Calculated properties

tetragonal Si7C (I-42m, #121), (100) surface, 10.3 Å thin film by r2SCAN+rVV10 -> electron affinity (EA) 4.68 eV